First-principles data

r2SCAN run on interstitial oxygen in amorphous InGaZnO4, at a site where it rests at charge 0 as a peroxide ion, with O bonded to Ga at 1.86 Å, and O bonded to Zn at 2.01 Å, In at 2.15 Å (remark: a learned potential made the glass; not checked against measurements, and a related check on crystals missed; the RPA puts such levels lower in energy; one site in one model; includes a lasting rearrangement of the glass) finished: (0/-2) level's depth below the conduction band minimum = 0.94 eV